{"formula": "InGaZnO4 quenched into the amorphous state at 270 K ps⁻¹", "case": "O vacancy with one H 3.0 Å away (charge 0; as H on metal; the missing O was bonded to 1 In, 1 Ga and 1 Zn; the metals nearest to the vacant site are Zn at 1.7 Å, In at 2.1 Å, Ga at 2.5 Å, Zn at 3.2 Å and Zn at 3.5 Å)", "xc": "DFT (r2SCAN)", "remark": "not checked against measurements; a learned potential made the glass; this form is never the stable one in HSE06", "standard deviation of the whole ESR pattern from In, Ga and H hyperfine splittings [mT]": 103.5, "standard deviation of the whole ESR pattern from In, Ga and H hyperfine splittings (without the nucleus that adds most) [mT]": 11.4, "participation ratio of the spin (as a share of a cell of about 170 atoms)": 0.046}